Calculated properties

- CH<sub>2</sub>C(O)CHCHC(CC)CC* → CH<sub>2</sub>C(O)CHCC(CC)CC* + H* on Ru(10-11): harmonic transition-state theory on RPBE//rev-vdW-DF2 log10 of the forward rate constant in s⁻¹ (200 °C) 4.6, log10 of the forward rate constant in s⁻¹ (300 °C) 6.2, log10 of the forward rate constant in s⁻¹ (400 °C) 7.3, log10 of the backward rate constant in s⁻¹ (300 °C, per site at unit coverages) 7.0
- clean (001) face of HfO<sub>2</sub> in the monoclinic phase, S atom (in C2H5S; bonded to C, and to 2 Hf of the surface) of reacted EtSH (split into C2H5S (on Hf) and H (on O)), surface coverage 0.95 nm⁻²: r2SCAN ΔSCF on r2SCAN+rVV10 geometries (remark: its lab check passed, but had no case like this; the surface is metastable, as it has a lower form; other products may be lower) core-level S 2p3/2 binding energy (from the vacuum level of the adsorbate-free surface, calibrated to one measured line) 167.31 eV
- O vacancy near the amorphous HfO<sub>2</sub>/amorphous Al<sub>2</sub>O<sub>3</sub> interface, layer: amorphous Al<sub>2</sub>O<sub>3</sub>, distance from interface 2: 1.0 Å, bonded atoms: 2 Al + 1 Hf: DFT-HSE06 (remark: one site in one model) net spin moment (charge state +1) 1 μB, shortest distance across the vacancy, Al-Al (charge state +1) 3.17 Å, largest Hirshfeld spin of one atom, on Hf (charge state +1) 0.32 μB
- amorphous TiO2 with 4.1 OH per nm², reaction O-H* + SiMe3(NMe2) → O-SiMe3* + HNMe2 (SiMe3(NMe2) = (dimethylamino)trimethylsilane), 1.46 nm² cell: r2SCAN+rVV10 (remark: one patch of a glass that a learned potential made) H-N distance at the transition state (a bond that the reaction forms) 1.02 Å, Si-O distance at the transition state (a bond that the reaction forms) 2.14 Å, O-H distance at the transition state (a bond that the reaction breaks) 1.97 Å, Si-N distance at the transition state (a bond that the reaction breaks) 1.94 Å, lower bound on the transition state's imaginary frequency 69 cm-1, zero-point correction to the transition-state energy (relative to the separated reactants) 0.17 eV
- Mo(NH<sub>3</sub>)I* → Mo(NH<sub>3</sub>)* + I* on the Mo/N-terminated β-Mo<sub>2</sub>N(001) surface: r2SCAN+rVV10//rev-vdW-DF2 (remark: the same calculation in rev-vdW-DF2 missed its lab check) activation barrier from the adsorbed reactant 0.01 eV
- bond scission in a free Rh(NH<sub>2</sub>)(OAc)<sub>2</sub> molecule to form Rh(OAc)<sub>2</sub> and NH<sub>2</sub>: B2GP-PLYP-D3(BJ)//ωB97X-D3(BJ) (remark: not checked against measurements) bond dissociation energy at 0 K 1.99 eV
- Cu(111) with an adatom, reaction Cu* + Htfac(g) → Cu(tfac)(g) + 0.5 H2(g) (tfac = trifluoroacetylacetonate) at the added Cu atom (originally bonded to 3 Cu), 1.37 nm² cell: RPBE//r2SCAN+rVV10 (remark: not checked against measurements) overall reaction energy per atom removed 1.16 eV
- substitutional Sb on the Si site at the Si-terminated CoSi<sub>2</sub>(111)/β-Si<sub>3</sub>N<sub>4</sub>(0001) coincidence interface, solute on the most compressed Si site, one per 0.49 nm², 4:1 cell match, 0° rotation, Si<sub>3</sub>N<sub>4</sub> strain -1.2% and -1.2%: DFT-r2SCAN (remark: not checked against measurements; an idealized interface, with no sites tried inside the Si3N4) segregation energy from a substitutional site in bulk CoSi2 (negative if bound) 1.62 eV
- non-crystalline SiO<sub>2</sub>, reaction Si-O + H2S → Si-SH + H-O of one molecule with one Si-O bond, at one Si–O–Si linkage of 128°, 1.64 Å breaking bond selected for a low-energy final state, target Si bonded to 4 O, leaving O to 2 Si: transition-state theory on r2SCAN+rVV10 (remark: not checked against measurements; a learned potential made the glass; no tunnelling or back reaction) log10 of the prefactor in s⁻¹ (including the zero-point term, 25 °C) 13.3, log10 of the rate constant in s⁻¹ (once the molecule is beside the bond, 400 °C) 1.6, log10 of the rate per bond in s⁻¹ (in equilibrium with the gas at 1 bar, 400 °C) -3.0, log10 of the prefactor in s⁻¹ (including the zero-point term, 400 °C) 12.6, log10 of the rate constant in s⁻¹ (once the molecule is beside the bond, 900 °C) 6.1, log10 of the rate per bond in s⁻¹ (in equilibrium with the gas at 1 bar, 900 °C) 0.7
- amorphous InGaZnO_x (In/Ga/Zn molar ratio 2/1/1), In atom (bonded to 5 O; 2.68 Å from the defect) at interstitial H (charge +1; as a hydroxyl; nearest metals Zn at 2.5 Å, In at 2.7 Å, In at 2.8 Å, In at 3.2 Å and In at 3.2 Å): DFT-r2SCAN (remark: such values missed their lab check, which had only other elements; a learned potential made the glass) quadrupole coupling C_Q of ¹¹⁵In -179 MHz, field-gradient asymmetry η 0.51
- HfSi [Pnma], missing hafnium atom (VHf): r2SCAN + transition-state theory with r2SCAN vibrations (remark: this method missed its lab check on diffusion in compounds) log10 of the defect's own diffusion coefficient in cm²/s at 300 °C (along b) -31.4
- gas-phase dissociation Ta(NEtMe)3 → Ta(NEtMe)2 + NEtMe: r2SCAN-D4//ωB97X-D3(BJ) (remark: not checked against measurements) bond dissociation energy at 0 K 3.44 eV
- amorphous InGaZnO<sub>4</sub> (a-InGaZnO<sub>4</sub>), Zn atom (bonded to 4 O; 2.62 Å from the defect) at interstitial H (charge +1; as a hydroxyl; nearest metals Ga at 2.5 Å, Zn at 2.6 Å, Zn at 2.7 Å, In at 2.7 Å and Zn at 3.1 Å): LAK on r2SCAN geometries (remark: such values missed their lab check; a learned potential made the glass) quadrupole coupling C_Q of ⁶⁷Zn 30.5 MHz
- SiCl<sub>2</sub> adsorbate on a fluorinated α-Al<sub>2</sub>O<sub>3</sub>(0001) slab, 15.3 bridging F atoms/nm², intact molecule, surface coverage 0.73 nm^-2: ωB97M-V//r2SCAN+rVV10 (remark: not checked against measurements) adsorption energy (negative if bound) -0.32 eV
- β-Si<sub>3</sub>N<sub>4</sub>, silicon-site tantalum (TaSi): DFT-r2SCAN (remark: this charge state isn't settled) distance from the Ta atom to its nearest neighbour, N (charge +1) 1.92 Å, displacement of the Ta atom from the lattice site (charge +1) 0.13 Å, distance from the Ta atom to its nearest neighbour, N (charge 0) 1.95 Å, displacement of the Ta atom from the lattice site (charge 0) 0.25 Å, distance from the Ta atom to its nearest neighbour, N (charge -1) 1.94 Å, displacement of the Ta atom from the lattice site (charge -1) 0.36 Å
- pristine Pt(111), reaction MoO2Cl2 → MoO2Cl* + Cl* at a full inhibitor layer of trimethoxy(propyl)silane (bound by Si(nPr)(OMe)3 → SiC6H15O3* + ½ H2; 1.8 per nm²), less one molecule per cell,, 1.67 nm² supercell: r2SCAN+rVV10 (remark: an unconfirmed saddle) reacting Mo-Cl distance at the transition state 4.03 Å, reacting Mo-Pt distance at the transition state 2.53 Å, reacting Cl-Pt distance at the transition state 2.37 Å
- bare MgO(100), reaction Mg* + Al(C2H5)3(g) → [1 Al in Mg's place, with 1 C2H5 adsorbed]* + Mg(C2H5)2(g) at a top Mg atom (originally bonded to 5 O), 1.41 nm² cell: rev-vdW-DF2//r2SCAN+rVV10 (remark: not checked against measurements) reaction energy of the conversion 1.08 eV
- GaN, magnesium–fluorine defect pair (MgGa–FN), charge +1, atom: N with 3 Ga at 1.91 to 1.92 Å and 1 Mg at 1.99 Å, 2.0 Å from the defect: r2SCAN ΔSCF (remark: such values missed their lab check) core-level N 1s binding-energy shift (relative to the perfect crystal) -0.29 eV, initial-state part of the N 1s shift (relative to the perfect crystal) -0.42 eV, final-state (screening) part of the N 1s shift (relative to the perfect crystal) 0.13 eV
- dissociative attachment process e + SiBr<sub>2</sub>I → Br + SiBrI⁻ in the gas phase: ωB97M-V//ωB97X-D3(BJ) (remark: not checked against measurements) thermochemical threshold energy at 0 K 0.52 eV
- the reaction SiCl3N(C(CH3)(NCH(CH3)2))(CH(CH3)2)* → iPr-amd* + SiCl3* on Si-terminated CoSi2(111), iPr-amd: N,N'-diisopropylacetamidinate: RPBE//rev-vdW-DF2 (remark: not checked against measurements; a lower, chelated state may have been missed) reaction energy (each species adsorbed separately) -0.60 eV
- gas-phase reaction SiH3(NH2) → SiH3 + NH2: a collision-limit estimate on PBE0-D3(BJ) (remark: not checked against measurements) log10 of an upper bound on the high-pressure rate constant in s⁻¹ (200 °C) -27.6, log10 of an upper bound on the high-pressure rate constant in s⁻¹ (300 °C) -19.7, log10 of an upper bound on the high-pressure rate constant in s⁻¹ (400 °C) -14.2
- Hf<sub>0.5</sub>Zr<sub>0.5</sub>O<sub>2</sub>:Y (6.25 cat%) in the monoclinic P21/c phase with compensating V_O on 1.56% of sites, coherent with the (001) plane of the polar phase at 0% biaxial strain, in its own most stable orientation, one SQS supercell (Hf<sub>15</sub>Zr<sub>15</sub>Y<sub>2</sub>O<sub>63</sub>): r2SCAN+rVV10 effective coordination number of Y 6.8, mean bond length of Y 2.263 Å, effective coordination number of Hf 6.6, mean bond length of Hf 2.121 Å, effective coordination number of Zr 6.6, mean bond length of Zr 2.136 Å
- gaseous Co(NH2)⁺, quartet, cation of: amidocobalt: ωB97X-D3(BJ) harmonic wavenumber (mode 1 of 6 in ascending order) 600 cm-1, harmonic wavenumber (mode 2 of 6 in ascending order) 666 cm-1, harmonic wavenumber (mode 3 of 6 in ascending order) 669 cm-1, harmonic wavenumber (mode 4 of 6 in ascending order) 1582 cm-1, harmonic wavenumber (mode 5 of 6 in ascending order) 3521 cm-1, harmonic wavenumber (mode 6 of 6 in ascending order) 3611 cm-1
- gas-phase reaction CoH(CO)4 → Co(CO)4 + H: CCSD(T)//PBE0-D3(BJ) (remark: not checked against measurements; a large T1 diagnostic) bond dissociation enthalpy at 298 K 275.1 kJ/mol
- gas-phase dissociative ionization e⁻ + BCl(NMe2)2 → B(NMe2)2⁺ + Cl + 2 e⁻: r2SCAN-D4//ωB97X-D3(BJ) (remark: not checked against measurements) thermochemical threshold energy at 0 K 10.17 eV
- Ca2Pd2Ag [Immm], r2SCAN structure, axes a < b < c: LAK ballistic conductance per area (across the (111) plane) 0.455 ×10¹⁵ S/m²
- LaOs4As12 [Im-3], r2SCAN structure: r2SCAN + spin-orbit coupling + Boltzmann transport with a constant mean free path (remark: not checked against measurements) transverse orbital magnetoresistance Δρ/ρ (averaged over three axes, with field times mean free path at 100 T nm) 1.1 %, transverse orbital magnetoresistance Δρ/ρ (averaged over three axes, with field times mean free path at 1000 T nm) 35 %, longitudinal orbital magnetoresistance Δρ/ρ (averaged over three axes, with field times mean free path at 100 T nm) 0.42 %, longitudinal orbital magnetoresistance Δρ/ρ (averaged over three axes, with field times mean free path at 1000 T nm) 11 %
- RuAl [Pm-3m], ruthenium-site vanadium: RPBE (remark: not checked against measurements) formation energy relative to that of V's most stable site (extreme Ru-rich limit, where a native defect costs no energy) 2.69 eV, formation energy relative to that of V's most stable site (extreme Al-rich limit, where a native defect costs no energy) 0.61 eV, formation energy relative to that of V's most stable site (chemical potentials midway between their two extremes) 1.65 eV
- amorphous In-Ga-Zn oxide (In:Ga:Zn = 1:3:6), Zn atom (bonded to 4 O; to 6 O without the defect; 3.50 Å from the defect) at an O vacancy (charge +2; the missing O was bonded to 2 In, 1 Ga and 1 Zn; nearest metals In at 2.0 Å, Zn at 2.2 Å, Ga at 2.3 Å, In at 2.7 Å and Zn at 3.3 Å): DFT-r2SCAN (remark: not checked against measurements; a learned potential made the glass; includes a lasting rearrangement of the glass; without the cell's charged background, about 0.2 eV higher per unit of positive charge; with the core hole its sign may differ) initial-state Zn 1s binding-energy shift (relative to its element's mean in the defect-free film) 0.17 eV, initial-state Zn 1s binding-energy shift (relative to the same atom without the defect) 0.38 eV
- Al2O3 on In0.5Ga0.5As(110), mean line of the regular As atoms inside the In0.5Ga0.5As in a stack: r2SCAN ΔSCF on HSE06 geometries (remark: one small model of the interface; the alloy is an ordered stand-in) difference of the As 3d binding energy from that of gaseous AsH3 (the solid's counted from the valence band maximum of In0.5Ga0.5As, and the gas's from the vacuum level) -8.39 eV
- gas-phase negative ion formation via e⁻ + SiHF<sub>2</sub>Br → SiHF<sub>2</sub> + Br⁻: B2GP-PLYP-D3(BJ)//ωB97X-D3(BJ) (remark: not checked against measurements) thermochemical threshold energy at 0 K 0.92 eV
- amorphous indium gallium oxide (In:Ga = 1:1 in atomic ratio) with interstitial oxygen, site relaxing to an O–O peroxide dimer in the 0 charge state, with neighbors Ga at 1.91 Å and In at 2.34 Å on one end, two In at 2.13 and 2.28 Å on the other: DFT-r2SCAN (remark: a learned potential made the glass; not checked against measurements, and a related check on crystals missed; the RPA puts such levels lower in energy; one site in one model; includes a lasting rearrangement of the glass) transition level below conduction band (0/-2) 1.04 eV